Relaxed structures from a DFT study of P on Si's site next to interstitial N in SiC (P63mc)

They can include metastable forms and reference structures, such as a clean host or a free molecule. Learned potentials proposed many of the starting structures, and made any amorphous part.

A periodic cell (C200NPSi199), relaxed in HSE06:
401
Lattice="15.3642 0 0 -7.6821 13.3058 0 0 0 20.1129" pbc="T T T"
Si 0 0.004 0.001
Si 3.075 0.004 0.001
Si 6.147 0.004 -0.001
Si 9.217 0.004 -0.001
Si 12.289 0.004 0.001
Si -1.538 2.664 -0.001
Si 1.538 2.664 -0.001
Si 4.612 2.665 -0.002
Si 10.752 2.665 -0.002
Si 0 5.324 -0.002
Si -1.536 7.985 -0.001
Si 1.536 7.985 -0.001
Si -3.071 10.649 0
Si 0 10.646 -0.001
Si 3.071 10.649 0
Si -6.145 10.65 -0.002
Si 6.145 10.65 -0.002
C 0 0.007 1.889
C 3.078 0.007 1.89
C 6.149 0.007 1.888
C 9.215 0.007 1.888
C 12.287 0.007 1.89
C -1.538 2.667 1.886
C 1.538 2.667 1.886
C 4.613 2.668 1.887
C 7.682 2.676 1.889
C 10.751 2.668 1.887
C -3.074 5.329 1.883
C 0 5.326 1.885
C 3.074 5.329 1.883
C 6.142 5.339 1.873
C 9.222 5.339 1.873
C -4.606 7.996 1.879
C -1.536 7.987 1.886
C 1.536 7.987 1.886
C 4.606 7.996 1.879
C 7.682 7.999 1.874
C 0 10.647 1.887
C -6.144 10.656 1.884
C -3.069 10.654 1.889
C 3.069 10.654 1.889
C 6.144 10.656 1.884
Si 0 1.782 2.515
Si 3.076 1.782 2.515
Si 6.149 1.781 2.517
Si 9.215 1.781 2.517
Si 12.289 1.782 2.515
Si -1.538 4.441 2.513
Si 1.538 4.441 2.513
Si 4.613 4.446 2.51
Si 10.752 4.446 2.51
Si 7.682 4.465 2.496
Si -3.074 7.103 2.511
Si 0 7.1 2.514
Si 3.074 7.103 2.511
Si 6.145 7.116 2.501
Si 9.219 7.116 2.501
Si -4.608 9.769 2.51
Si -1.536 9.76 2.515
Si 1.536 9.76 2.515
Si 4.608 9.769 2.51
Si 7.682 9.772 2.51
Si -6.143 12.429 2.517
Si -3.067 12.428 2.52
Si 0 12.42 2.512
Si 3.067 12.428 2.52
Si 6.143 12.429 2.517
C 0 1.785 4.407
C 3.08 1.785 4.406
C 6.158 1.779 4.419
C 9.206 1.779 4.419
C 12.285 1.785 4.406
C -1.539 4.442 4.405
C 1.539 4.442 4.405
C 4.616 4.448 4.403
C 10.748 4.448 4.403
C 7.682 4.496 4.375
C -3.076 7.104 4.404
C 0 7.099 4.407
C 3.076 7.104 4.404
C 6.144 7.135 4.387
C 9.22 7.135 4.387
C -4.607 9.777 4.401
C -1.537 9.757 4.409
C 1.537 9.757 4.409
C 4.607 9.777 4.401
C 7.682 9.784 4.401
C -6.139 12.437 4.411
C -3.059 12.431 4.423
C 0 12.409 4.408
C 3.059 12.431 4.423
C 6.139 12.437 4.411
Si 0 0.013 5.029
Si 3.083 0.015 5.035
Si 6.171 0.001 5.031
Si 9.194 0.001 5.031
Si 12.281 0.015 5.035
Si -1.54 2.669 5.026
Si 1.54 2.669 5.026
Si 4.618 2.672 5.026
Si 7.682 2.731 4.987
Si 10.747 2.672 5.026
Si -3.077 5.33 5.026
Si 0 5.324 5.027
Si 3.077 5.33 5.027
Si 6.14 5.371 5.011
Si 9.224 5.371 5.011
Si -4.607 8.006 5.022
Si -1.538 7.982 5.029
Si 1.538 7.982 5.029
Si 4.607 8.006 5.022
Si 7.682 8.013 5.019
Si -3.071 10.649 5.027
Si 0 10.632 5.033
Si 3.071 10.649 5.027
Si -6.143 10.663 5.027
Si 6.143 10.663 5.027
C 7.682 3.076 6.799
C 0 0.013 6.916
C 3.107 0.014 6.923
C 12.257 0.014 6.923
C 1.543 2.664 6.912
C 4.636 2.671 6.907
C 10.729 2.671 6.907
C 13.821 2.664 6.912
C -3.076 5.327 6.912
C 0 5.318 6.913
C 3.076 5.327 6.912
C 6.105 5.456 6.886
C 9.259 5.456 6.886
C -4.598 8.024 6.907
C -1.54 7.972 6.916
C 1.54 7.972 6.916
C 4.598 8.024 6.907
C 7.682 8.031 6.905
C -3.08 10.634 6.912
C 0 10.605 6.925
C 3.08 10.634 6.912
C -6.142 10.668 6.913
C 6.142 10.668 6.913
C -1.49 13.232 6.952
C 1.49 13.232 6.952
Si 1.549 0.893 7.545
Si 13.816 0.893 7.545
Si 0 3.545 7.543
Si 3.082 3.55 7.542
Si 12.283 3.55 7.542
Si 6.092 3.714 7.502
Si 9.273 3.714 7.502
Si -1.537 6.199 7.544
Si 1.537 6.199 7.544
Si 4.586 6.267 7.54
Si 7.682 6.265 7.531
Si 10.778 6.267 7.54
Si -3.071 8.869 7.547
Si 3.071 8.869 7.547
Si 6.141 8.896 7.541
Si 9.223 8.896 7.541
Si -4.603 11.54 7.548
Si 4.603 11.54 7.548
Si 7.682 11.545 7.543
Si 4.652 0.901 7.571
Si 10.712 0.901 7.571
Si 0 8.836 7.55
Si -1.551 11.448 7.565
Si 1.551 11.448 7.565
P 7.682 0.541 7.738
N 7.682 2.102 7.821
C 1.542 0.882 9.436
C 13.823 0.882 9.436
C 0 3.538 9.434
C 3.076 3.538 9.431
C 12.288 3.538 9.431
C 6.123 3.586 9.388
C 9.241 3.585 9.388
C -1.537 6.194 9.435
C 1.537 6.194 9.435
C 4.607 6.215 9.431
C 7.682 6.221 9.425
C 10.757 6.215 9.431
C -3.079 8.847 9.438
C 0 8.839 9.44
C 3.079 8.847 9.438
C 6.145 8.874 9.433
C 9.22 8.874 9.433
C -4.607 11.525 9.439
C -1.558 11.458 9.45
C 1.558 11.458 9.45
C 4.607 11.525 9.439
C 7.682 11.532 9.435
C 7.682 0.599 9.542
C 4.634 0.871 9.453
C 10.73 0.871 9.453
Si 7.682 2.56 9.75
Si 4.628 2.666 10.045
Si 10.736 2.666 10.045
Si 6.149 5.325 10.05
Si 9.216 5.325 10.05
Si 1.54 2.657 10.056
Si 13.824 2.657 10.056
Si 0 5.311 10.057
Si 3.079 5.315 10.053
Si 12.285 5.314 10.053
Si -1.541 7.963 10.061
Si 1.541 7.963 10.061
Si 4.615 7.975 10.06
Si 7.682 7.987 10.053
Si 10.749 7.975 10.06
Si -3.092 10.605 10.071
Si 0 10.603 10.073
Si 3.092 10.605 10.071
Si 6.147 10.644 10.059
Si 9.217 10.644 10.059
Si -1.58 13.2 10.128
Si 1.58 13.2 10.128
Si -7.682 13.304 10.057
Si -4.605 13.3 10.061
Si 4.605 13.3 10.061
C 7.682 2.621 11.832
C 1.539 2.654 11.941
C 4.616 2.654 11.931
C 10.749 2.654 11.931
C 13.826 2.654 11.941
C 0 5.313 11.942
C 3.076 5.313 11.94
C 6.148 5.315 11.933
C 9.216 5.315 11.933
C 12.289 5.313 11.94
C -1.539 7.97 11.946
C 1.539 7.97 11.946
C 4.615 7.974 11.945
C 7.682 7.98 11.94
C 10.75 7.974 11.945
C 6.147 10.64 11.945
C 9.217 10.64 11.945
C -4.609 13.297 11.946
C 4.609 13.297 11.946
C 7.682 13.302 11.942
C -3.081 10.627 11.955
C 0 10.624 11.954
C 3.081 10.627 11.955
C -1.552 13.268 11.983
C 1.552 13.268 11.983
Si 6.165 1.767 12.537
Si 9.199 1.767 12.537
Si 7.682 4.387 12.517
Si 0 1.77 12.57
Si 3.08 1.769 12.567
Si 12.285 1.769 12.567
Si -1.539 4.428 12.569
Si 1.539 4.428 12.569
Si 4.616 4.426 12.562
Si 10.748 4.426 12.562
Si -3.078 7.085 12.572
Si 0 7.086 12.573
Si 3.078 7.085 12.572
Si 6.152 7.084 12.569
Si 9.213 7.084 12.569
Si -4.617 9.745 12.579
Si -1.541 9.742 12.58
Si 1.541 9.742 12.58
Si 4.617 9.745 12.579
Si 7.682 9.752 12.572
Si -6.148 12.414 12.573
Si -3.087 12.399 12.596
Si 0 12.395 12.591
Si 3.087 12.399 12.596
Si 6.148 12.414 12.573
C 6.149 1.766 14.446
C 9.215 1.766 14.446
C 7.682 4.417 14.433
C 0 1.771 14.463
C 3.075 1.769 14.46
C 12.289 1.769 14.46
C -1.537 4.43 14.462
C 1.537 4.43 14.462
C 4.61 4.428 14.455
C 10.754 4.428 14.455
C -3.075 7.09 14.463
C 0 7.09 14.465
C 3.075 7.09 14.463
C 6.148 7.089 14.46
C 9.216 7.089 14.46
C -1.538 9.75 14.47
C 1.538 9.75 14.47
C -4.613 9.75 14.468
C 4.613 9.75 14.469
C 7.682 9.753 14.464
C -6.147 12.415 14.465
C -3.08 12.408 14.479
C 0 12.406 14.475
C 3.08 12.408 14.479
C 6.147 12.415 14.465
Si 1.538 2.657 15.082
Si 4.615 2.654 15.074
Si 7.682 2.652 15.07
Si 10.749 2.654 15.074
Si 13.826 2.657 15.082
Si 0 5.316 15.083
Si 3.076 5.315 15.08
Si 6.152 5.31 15.069
Si 9.212 5.31 15.069
Si 12.288 5.315 15.08
Si -1.538 7.975 15.086
Si 1.538 7.975 15.086
Si 4.613 7.975 15.084
Si 7.682 7.978 15.082
Si 10.752 7.975 15.084
Si -3.076 10.636 15.092
Si 0 10.635 15.091
Si 3.076 10.636 15.092
Si 6.147 10.641 15.086
Si 9.217 10.641 15.086
Si -7.682 13.304 15.086
Si -4.612 13.303 15.089
Si -1.538 13.302 15.082
Si 1.538 13.302 15.082
Si 4.612 13.303 15.089
C 0 0 16.973
C 3.072 0 16.974
C 6.145 -0.001 16.97
C 9.219 -0.001 16.97
C 12.292 0 16.974
C 1.537 2.659 16.97
C 4.611 2.658 16.965
C 7.682 2.658 16.962
C 10.753 2.658 16.965
C 13.827 2.659 16.97
C 0 5.319 16.97
C 3.074 5.319 16.967
C 6.148 5.319 16.96
C 9.216 5.319 16.96
C 12.291 5.319 16.967
C -1.537 7.98 16.972
C 1.537 7.98 16.972
C 4.61 7.982 16.969
C 7.682 7.983 16.968
C 10.755 7.982 16.969
C -6.146 10.645 16.972
C -3.073 10.641 16.976
C 0 10.64 16.976
C 3.073 10.641 16.976
C 6.146 10.645 16.972
Si 1.536 0.887 17.601
Si 4.61 0.887 17.598
Si 7.682 0.888 17.596
Si 10.754 0.887 17.598
Si 13.828 0.887 17.601
Si 0 3.546 17.598
Si 3.075 3.546 17.596
Si 6.148 3.546 17.592
Si 9.217 3.546 17.592
Si 12.289 3.546 17.596
Si -1.537 6.206 17.598
Si 1.537 6.206 17.598
Si 4.611 6.207 17.592
Si 7.682 6.208 17.59
Si 10.753 6.207 17.592
Si -3.073 8.868 17.6
Si 0 8.867 17.601
Si 3.073 8.868 17.6
Si 6.146 8.871 17.596
Si 9.219 8.871 17.596
Si -4.609 11.532 17.601
Si -1.536 11.531 17.6
Si 1.536 11.531 17.6
Si 4.609 11.532 17.601
Si 7.682 11.533 17.6
C 1.537 0.889 19.494
C 4.611 0.89 19.492
C 7.682 0.892 19.491
C 10.754 0.89 19.492
C 13.827 0.889 19.494
C 0 3.549 19.491
C 3.075 3.55 19.49
C 12.29 3.55 19.49
C 6.146 3.553 19.487
C 9.218 3.553 19.487
C -1.536 6.21 19.49
C 1.536 6.21 19.49
C 4.608 6.214 19.484
C 7.682 6.215 19.483
C 10.756 6.214 19.484
C -3.071 8.874 19.492
C 0 8.871 19.493
C 3.071 8.874 19.492
C 6.144 8.876 19.488
C 9.22 8.876 19.488
C -4.608 11.536 19.493
C -1.535 11.535 19.493
C 1.535 11.535 19.493
C 4.608 11.536 19.493
C 7.682 11.536 19.492
Si 7.682 2.668 20.111
Si -3.074 5.325 20.109
Si 3.074 5.325 20.109
Si 6.144 5.33 20.102
Si 9.22 5.33 20.102
Si -4.608 7.988 20.107
Si 4.608 7.988 20.106
Si 7.682 7.99 20.104

A periodic cell (C200NPSi199, charge +2), relaxed in DD-r2SCAN (15.1% exact exchange):
401
Lattice="15.3472 0 0 -7.6736 13.2911 0 0 0 20.0951" pbc="T T T"
Si 3.069 0 0
Si 6.138 0.001 0.001
Si 9.208 0.001 0.001
Si 12.278 0 -0.001
Si 4.604 2.659 0
Si 7.673 2.659 0.003
Si 10.742 2.659 -0.001
Si 6.139 5.318 0
Si 9.208 5.317 0
Si 7.674 7.974 0
Si -6.139 10.632 0.001
Si -3.07 10.634 -0.002
Si 6.139 10.632 0.001
Si -7.674 13.289 -0.002
C 0 0.001 1.883
C 3.067 0.003 1.885
C 6.138 0.005 1.886
C 9.209 0.005 1.886
C 12.279 0.003 1.884
C -1.535 2.661 1.88
C 1.535 2.661 1.879
C 4.604 2.663 1.885
C 7.674 2.662 1.888
C 10.743 2.662 1.884
C -3.071 5.321 1.879
C 0 5.325 1.875
C 3.071 5.322 1.878
C 6.139 5.32 1.885
C 9.209 5.32 1.885
C -4.604 7.978 1.883
C -1.54 7.984 1.872
C 1.539 7.984 1.871
C 4.605 7.978 1.882
C 7.674 7.977 1.885
C -6.14 10.635 1.886
C -3.072 10.638 1.882
C 0 10.64 1.88
C 3.071 10.639 1.882
C 6.139 10.635 1.885
Si 0.001 1.773 2.5
Si 3.071 1.776 2.505
Si 6.138 1.777 2.513
Si 9.209 1.777 2.513
Si 12.276 1.775 2.503
Si -1.537 4.437 2.494
Si 1.538 4.436 2.494
Si 4.605 4.435 2.508
Si 7.674 4.435 2.511
Si 10.743 4.435 2.509
Si -3.069 7.094 2.505
Si 0 7.109 2.483
Si 3.07 7.094 2.504
Si 6.139 7.092 2.51
Si 9.208 7.092 2.51
Si 7.674 9.749 2.511
Si -4.604 9.75 2.51
Si -1.536 9.756 2.503
Si 1.535 9.757 2.502
Si 4.604 9.75 2.509
Si -6.14 12.407 2.511
Si -3.07 12.41 2.509
Si -0.001 12.412 2.509
Si 3.07 12.41 2.509
Si 6.139 12.407 2.509
C 0.001 1.774 4.395
C 3.07 1.779 4.4
C 6.137 1.782 4.407
C 9.211 1.782 4.408
C 12.277 1.777 4.399
C -1.532 4.44 4.387
C 1.535 4.441 4.386
C 4.603 4.437 4.402
C 7.674 4.436 4.404
C 10.746 4.436 4.405
C -3.067 7.094 4.402
C 0 7.129 4.364
C 3.068 7.097 4.398
C 6.138 7.093 4.402
C 9.21 7.093 4.403
C 7.673 9.75 4.404
C -4.604 9.752 4.403
C -1.537 9.765 4.393
C 1.536 9.766 4.393
C 4.604 9.753 4.401
C -6.141 12.41 4.407
C -3.072 12.415 4.402
C 0 12.418 4.401
C 3.071 12.416 4.403
C 6.139 12.409 4.405
Si 0.003 5.368 4.942
Si -0.001 0.002 5.018
Si 3.069 0.006 5.018
Si 6.137 0.009 5.02
Si 9.208 0.009 5.02
Si 12.279 0.005 5.017
Si -1.536 2.661 4.984
Si 1.538 2.664 4.993
Si 4.603 2.667 5.023
Si 7.673 2.666 5.023
Si 10.746 2.666 5.022
Si -3.068 5.321 5.014
Si 3.071 5.324 5.013
Si 6.139 5.323 5.02
Si 9.208 5.322 5.02
Si -4.604 7.979 5.019
Si -1.536 7.998 5.003
Si 1.537 7.999 5.002
Si 4.605 7.98 5.018
Si 7.674 7.977 5.02
Si -6.14 10.634 5.021
Si -3.071 10.644 5.016
Si 0 10.647 5.014
Si 3.071 10.644 5.015
Si 6.139 10.634 5.019
C 0.003 5.42 6.805
C 3.063 0.012 6.908
C 6.136 0.011 6.908
C 9.209 0.011 6.908
C 12.283 0.012 6.914
C 15.343 0.003 6.922
C -1.515 2.671 6.893
C 1.517 2.675 6.902
C 4.592 2.668 6.916
C 7.675 2.665 6.912
C 10.759 2.666 6.922
C -3.06 5.315 6.919
C 3.066 5.323 6.908
C 6.139 5.32 6.908
C 9.212 5.319 6.909
C -4.601 7.976 6.908
C -1.538 8.008 6.89
C 1.539 8.01 6.889
C 4.603 7.979 6.906
C 7.674 7.975 6.907
C -6.14 10.635 6.91
C -3.073 10.648 6.903
C 3.072 10.65 6.903
C 6.138 10.634 6.908
C -0.001 10.652 6.901
Si 0 3.663 7.299
Si 1.531 0.888 7.529
Si 4.602 0.893 7.535
Si 7.671 0.893 7.535
Si 10.74 0.889 7.535
Si 13.814 0.894 7.514
Si 9.212 3.549 7.534
Si 12.305 3.54 7.525
Si 3.053 3.552 7.539
Si 6.136 3.55 7.535
Si 4.606 6.207 7.533
Si 7.675 6.203 7.534
Si 10.744 6.204 7.533
Si -1.542 6.25 7.499
Si 1.551 6.251 7.496
Si -3.075 8.88 7.526
Si 0.001 8.886 7.523
Si 3.077 8.88 7.525
Si 6.14 8.858 7.533
Si 9.208 8.858 7.533
Si -4.607 11.524 7.532
Si -1.537 11.531 7.532
Si 1.535 11.53 7.532
Si 4.606 11.521 7.53
Si 7.672 11.51 7.534
N -0.05 4.088 9.005
C 1.548 0.809 9.43
C 4.6 0.885 9.43
C 7.671 0.889 9.428
C 10.738 0.878 9.432
C 3.024 3.529 9.445
C 6.134 3.543 9.429
C 9.224 3.541 9.429
C 4.598 6.193 9.425
C 7.678 6.194 9.427
C 10.762 6.178 9.425
C -1.558 6.286 9.403
C 1.571 6.285 9.398
C 6.14 8.848 9.425
C 9.21 8.846 9.425
C -3.081 8.879 9.419
C 0.001 8.886 9.419
C 3.085 8.882 9.418
C -4.603 11.501 9.425
C -1.538 11.527 9.425
C 1.536 11.525 9.425
C 4.604 11.504 9.424
C 7.665 11.498 9.428
C 13.776 0.848 9.459
C 12.358 3.486 9.468
C -0.053 3.052 9.779
Si 3.06 5.323 10.05
Si 0.012 5.567 9.998
Si -4.598 7.968 10.046
Si -1.55 8.038 10.044
Si 1.554 8.035 10.042
Si 4.604 7.97 10.046
Si 7.675 7.964 10.049
Si -3.069 10.636 10.049
Si -0.002 10.65 10.047
Si 3.065 10.634 10.049
Si 6.139 0.001 10.052
Si 10.722 2.632 10.069
Si 4.609 2.652 10.058
Si 7.672 2.655 10.052
Si -3.04 5.33 10.059
Si 6.139 5.315 10.05
Si 9.212 5.313 10.052
Si 6.134 10.61 10.053
Si 9.212 10.614 10.051
Si -4.573 13.245 10.058
Si 4.548 13.233 10.069
Si 7.686 13.236 10.074
Si 1.52 13.287 10.053
Si 1.673 2.482 10.186
P 13.656 2.465 10.176
C 10.736 2.647 11.942
C 13.776 2.601 11.948
C 4.605 2.65 11.94
C 7.672 2.656 11.933
C -3.066 5.308 11.927
C 0.003 5.281 11.859
C 3.066 5.311 11.927
C 6.138 5.311 11.932
C 9.21 5.31 11.932
C -1.535 7.975 11.925
C 1.535 7.974 11.924
C 4.602 7.967 11.929
C 7.674 7.966 11.931
C 10.745 7.965 11.928
C -3.068 10.625 11.932
C -0.001 10.632 11.931
C 3.065 10.624 11.932
C 6.136 10.62 11.934
C 9.209 10.62 11.932
C -4.597 13.275 11.942
C -1.536 13.288 11.935
C 1.53 13.286 11.936
C 4.591 13.269 11.944
C 7.672 13.267 11.943
C 1.562 2.614 12.017
Si -1.543 4.434 12.545
Si 0.001 7.091 12.548
Si 0.015 1.721 12.601
Si 3.109 1.74 12.615
Si 12.22 1.727 12.611
Si 6.143 1.766 12.569
Si 9.192 1.763 12.573
Si 1.549 4.421 12.559
Si 4.607 4.426 12.566
Si 7.672 4.427 12.566
Si 10.736 4.426 12.567
Si -3.069 7.091 12.562
Si 3.07 7.086 12.561
Si 6.138 7.083 12.563
Si 9.208 7.083 12.564
Si -4.601 9.737 12.564
Si -1.533 9.747 12.567
Si 1.529 9.745 12.566
Si 4.599 9.736 12.565
Si 7.673 9.734 12.566
Si -6.128 12.382 12.576
Si -3.061 12.391 12.572
Si -0.004 12.4 12.568
Si 3.052 12.385 12.576
Si 6.13 12.379 12.576
C -1.53 4.413 14.426
C 1.532 4.423 14.441
C 10.743 4.423 14.45
C -3.068 7.08 14.445
C -0.001 7.073 14.433
C 3.068 7.082 14.446
C 9.209 7.083 14.45
C -0.007 1.759 14.463
C 3.08 1.757 14.481
C 6.14 1.767 14.455
C 9.205 1.767 14.456
C 12.27 1.759 14.47
C 4.603 4.424 14.452
C 7.673 4.426 14.452
C 6.138 7.083 14.45
C -4.603 9.739 14.45
C -1.534 9.74 14.451
C 1.531 9.74 14.451
C 4.601 9.74 14.451
C 7.673 9.74 14.452
C -6.138 12.397 14.458
C -3.067 12.397 14.457
C -0.002 12.4 14.454
C 3.064 12.396 14.458
C 6.135 12.395 14.457
Si 13.808 2.648 15.082
Si 1.539 2.651 15.08
Si 4.612 2.655 15.088
Si 7.672 2.656 15.08
Si 10.732 2.655 15.086
Si 0.001 5.307 15.068
Si 3.071 5.313 15.072
Si 6.139 5.313 15.076
Si 9.206 5.313 15.075
Si 12.277 5.31 15.068
Si -1.535 7.968 15.068
Si 1.535 7.968 15.068
Si 4.604 7.968 15.074
Si 7.673 7.968 15.075
Si 10.742 7.968 15.073
Si -3.069 10.625 15.077
Si -0.001 10.628 15.077
Si 3.066 10.623 15.078
Si 6.137 10.62 15.079
Si 9.209 10.622 15.078
Si -4.599 13.276 15.091
Si -1.534 13.286 15.08
Si 1.53 13.285 15.081
Si 4.599 13.273 15.089
Si 7.672 13.273 15.086
C -3.067 5.311 16.948
C -0.002 5.311 16.947
C -1.534 7.97 16.949
C 1.532 7.97 16.949
C 1.534 2.654 16.956
C 4.606 2.656 16.964
C 7.673 2.656 16.96
C 10.741 2.655 16.961
C 13.81 2.655 16.956
C 3.068 5.312 16.952
C 6.139 5.313 16.956
C 9.208 5.313 16.955
C 4.603 7.97 16.954
C 7.673 7.97 16.956
C 10.744 7.97 16.953
C -3.07 10.629 16.957
C -0.001 10.631 16.956
C 3.068 10.629 16.957
C 6.138 10.628 16.958
C 9.208 10.627 16.958
C -4.604 13.284 16.965
C -1.535 13.289 16.96
C 1.533 13.289 16.96
C 4.602 13.285 16.962
C 7.673 13.285 16.961
Si 1.535 0.881 17.588
Si 4.605 0.883 17.591
Si 7.672 0.884 17.59
Si 10.74 0.883 17.59
Si 13.811 0.881 17.588
Si 0 3.542 17.584
Si 3.07 3.542 17.586
Si 6.14 3.543 17.591
Si 9.206 3.543 17.589
Si 12.276 3.542 17.586
Si -1.535 6.2 17.579
Si 1.534 6.2 17.579
Si 4.604 6.2 17.584
Si 7.673 6.2 17.586
Si 10.743 6.199 17.582
Si -3.07 8.857 17.582
Si -0.001 8.859 17.581
Si 3.069 8.857 17.582
Si 6.138 8.856 17.586
Si 9.208 8.856 17.586
Si -4.604 11.512 17.59
Si -1.535 11.517 17.587
Si 1.534 11.516 17.587
Si 4.603 11.512 17.589
Si 7.673 11.511 17.589
C 1.534 0.886 19.475
C 4.603 0.886 19.478
C 7.673 0.887 19.477
C 10.743 0.887 19.477
C 13.812 0.886 19.474
C -0.001 3.545 19.47
C 3.069 3.545 19.473
C 6.139 3.545 19.478
C 9.208 3.545 19.477
C 12.277 3.545 19.473
C -1.536 6.203 19.467
C 1.534 6.203 19.467
C 4.604 6.203 19.472
C 7.674 6.202 19.475
C 10.743 6.202 19.47
C -3.071 8.862 19.469
C -0.001 8.862 19.469
C 3.071 8.862 19.469
C 6.139 8.86 19.474
C 9.208 8.86 19.475
C -4.606 11.518 19.477
C -1.536 11.52 19.474
C 1.535 11.52 19.475
C 4.605 11.518 19.475
C 7.673 11.517 19.476
Si -1.535 2.659 20.09
Si 1.535 2.659 20.09
Si -3.07 5.319 20.089
Si 0 5.319 20.086
Si 3.07 5.318 20.089
Si -4.604 7.975 20.092
Si -1.537 7.978 20.085
Si 1.536 7.978 20.085
Si 4.604 7.975 20.092
Si -0.001 10.635 20.091
Si 3.07 10.634 20.093
